DFT results

Rb2InLuS4 (P2/m) | optPBE-vdW | heat of formation -1.51 eV per atom
Cd2SnSiSb4 (I-4, tetragonal) | DFT-PBEsol | heat of formation 0.05 eV per atom
BaCuAs2 (Cmcm, orthorhombic) | DFT-HSE06 | heat of formation -0.72 eV per atom
ScInS2 (R3m, rhombohedral) | DFT-r2SCAN | heat of formation -1.50 eV per atom
Ba2Li3Ge (R-3m, rhombohedral) | DFT-PBEsol | heat of formation -0.15 eV per atom
Rb2AgBr3Cl (Amm2, orthorhombic) | DFT-HSE06 | heat of formation -1.27 eV per atom
CuSn2Sb (R3m, rhombohedral) | DFT-PBEsol | heat of formation 0.08 eV per atom
Ir2ZnGe (P4/mmm, tetragonal) | DFT-r2SCAN | heat of formation -0.17 eV per atom